First-principles data

- orthorhombic GePt₄Si [Pmc2₁], lattice parameters set to Ni₄GeSi values: DFT (PBEsol) mean nearest-neighbour distance 2.301 angstrom, avg. NN distance at the Pt site (13 neighbors) 2.560 angstrom
- trigonal MgSe₆Zn₅ [P3m1], under biaxial strain of +1.6% in the (101̄0) plane, other dimensions fixed: DFT-LDA mean nearest-neighbour distance 2.451 angstrom, shortest center-to-vertex distance in the Se coordination polyhedron 2.442 angstrom, distance from Se to its farthest first-shell neighbor 2.599 angstrom
- MgZnTe2 [P3m1], +4.5% biaxial strain in the (11-20) plane, other dimensions held: DFT (PBEsol) mean nearest-neighbour distance 2.746 angstrom, shortest center-to-vertex distance in the Zn coordination polyhedron 2.720 angstrom, distance from Zn to its farthest first-shell neighbor 2.782 angstrom
- hexagonal C₂Mo₃ [P6₃/mmc], lattice parameters set to Ti₃C₂ values: DFT (r2SCAN) mean nearest-neighbour distance 2.111 angstrom, average distance from the Mo site to its first coordination shell 2.154 angstrom